Relaxed structures from a DFT study of the reaction NiCp(NO)* → Ni(Cp)* + NO* on Si-terminated NiSi2(111) precovered with 7.8 H per nm²

They can include metastable forms and reference structures, such as a clean host or a free molecule. Learned potentials proposed many of the starting structures, and made any amorphous part.

A slab (H9Ni36Si72), relaxed in rev-vdW-DF2 with the first 54 atoms held:
117
Lattice="11.5344 0 0 -5.7672 9.9891 0 0 0 27.5" pbc="T T F"
Si 0 2.22 6
Si 3.845 2.22 6
Si 7.69 2.22 6
Si -1.922 5.55 6
Si 1.922 5.55 6
Si 5.767 5.55 6
Si -3.845 8.879 6
Si 0 8.879 6
Si 3.845 8.879 6
Ni 1.922 1.11 6.785
Ni 5.767 1.11 6.785
Ni 9.612 1.11 6.785
Ni 0 4.44 6.785
Ni 3.845 4.44 6.785
Ni 7.69 4.44 6.785
Ni -1.922 7.769 6.785
Ni 1.922 7.769 6.785
Ni 5.767 7.769 6.785
Si 0 0 7.57
Si 3.845 0 7.57
Si 7.69 0 7.57
Si -1.922 3.33 7.57
Si 1.922 3.33 7.57
Si 5.767 3.33 7.57
Si -3.845 6.659 7.57
Si 0 6.659 7.57
Si 3.845 6.659 7.57
Si 1.922 1.11 9.139
Si 5.767 1.11 9.139
Si 9.612 1.11 9.139
Si 0 4.44 9.139
Si 3.845 4.44 9.139
Si 7.69 4.44 9.139
Si -1.922 7.769 9.139
Si 1.922 7.769 9.139
Si 5.767 7.769 9.139
Ni 0 0 9.924
Ni 3.845 0 9.924
Ni 7.69 0 9.924
Ni -1.922 3.33 9.924
Ni 1.922 3.33 9.924
Ni 5.767 3.33 9.924
Ni -3.845 6.659 9.924
Ni 0 6.659 9.924
Ni 3.845 6.659 9.924
Si 0 2.22 10.709
Si 3.845 2.22 10.709
Si 7.69 2.22 10.709
Si -1.922 5.55 10.709
Si 1.922 5.55 10.709
Si 5.767 5.55 10.709
Si -3.845 8.879 10.709
Si 0 8.879 10.709
Si 3.845 8.879 10.709
Si -1.896 3.31 12.283
Si 1.96 3.311 12.262
Si 5.795 3.315 12.26
Si -3.812 6.645 12.294
Si 0.022 6.646 12.292
Si 3.866 6.647 12.259
Si -5.734 9.973 12.277
Si -1.885 9.962 12.279
Si 1.943 9.968 12.291
Ni 0.046 2.212 13.049
Ni 3.883 2.195 13.05
Ni 7.705 2.212 13.048
Ni 1.954 5.519 13.045
Ni 5.776 5.531 13.021
Ni 3.887 8.856 13.031
Ni -1.887 5.509 13.101
Ni -3.812 8.879 13.094
Ni 0.021 8.859 13.128
Si 1.954 1.108 13.835
Si 5.809 1.098 13.837
Si 9.642 1.088 13.787
Si 3.873 4.411 13.835
Si 7.697 4.421 13.836
Si -1.9 7.738 13.849
Si 1.976 7.746 13.801
Si 5.796 7.749 13.824
Si 0.048 4.411 13.85
Si 0.038 2.188 15.421
Si 3.929 2.199 15.389
Si 7.73 2.206 15.44
Si 2.002 5.541 15.401
Si 5.751 5.544 15.365
Si 3.906 8.85 15.44
Si -1.891 5.48 15.503
Si -3.825 8.858 15.488
Si 0.067 8.847 15.555
Ni 9.654 1.093 16.031
Ni 1.964 1.122 16.149
Ni 7.681 4.423 16.131
Ni 2.012 7.728 16.066
Ni 5.817 7.729 16.123
Ni 5.83 1.097 16.156
Ni 0.075 4.386 16.17
Ni 3.886 4.384 16.169
Ni -1.905 7.706 16.151
Si 2.02 3.334 16.88
Si 9.612 3.265 16.915
Si 5.812 3.365 16.927
Si 0.089 6.648 16.873
Si 3.886 6.644 16.944
Si 7.655 6.592 16.913
Si -1.871 9.944 16.852
Si 2.036 9.941 16.912
Si 5.756 9.956 16.908
H 5.799 1.876 17.648
H 1.999 1.893 17.662
H 0.743 4.019 17.673
H -2.596 7.321 17.655
H -1.889 3.391 18.412
H 0.026 6.7 18.373
H -1.865 9.915 18.352
H 1.9 9.914 18.41
H -5.659 9.976 18.406
